Au3Mg [I4/mmm, no. 139] was studied in PBEsol, where its Debye temperature ΘD from the average sound velocity equals 198.6 K.